[r2SCAN meta-GGA] U5N6S4 [I4/mmm, #139], anion: S: energy of hydrolysis to H2S = -1.05 eV per H₂O
[r²SCAN+rVV10] Cu3SeS5 [Cm, #8], anion: S: energy of hydrolysis to H2S = 0.38 eV per H₂O